* clean Si(001)-2×1, band of the symmetric Si-Cl stretch of Cl bonded to Si (mixed with the Si-Si stretch of SiH bonded to two Cl and Si; one mode per cell) at the reacting site after the step SiH2Cl2(g) → SiHCl2* + H* (at the two atoms of one dimer (bare Si and bare Si)), 2.4 nm² cell: r²SCAN+rVV10 (remark: the product may have lower forms) ⟨d⟩ of the stretching bonds 2.052 Å, k$_∥$ (Cartesian, interatomic, along the bond) 14.7 eV/Å², assigned motion's contribution to the vibrational band 50 %